DFT results

At the hybrid DFT (HSE06) level, KBiO$_{2}$ [C2/c] shows a calculated least direct gap of 2.87 eV, a calculated band gap with spin-orbit coupling of 2.83 eV, a density of 5.89 g/cm³ and an energy above competing phases of -37 meV/atom.

According to DFT (r2SCAN), Ir$_{32}$ZnAl$_{31}$ [R3m] has a bulk modulus of 247 GPa.

According to DFT (r2SCAN), the (010) surface of Al17P18H3 [Cm] has a surface energy of 0.8 J/m².

According to DFT (r2SCAN), Ca$_{2}$RhCu$_{3}$ [R$\bar{3}$m] has an energy of formation of -0.3 eV per atom.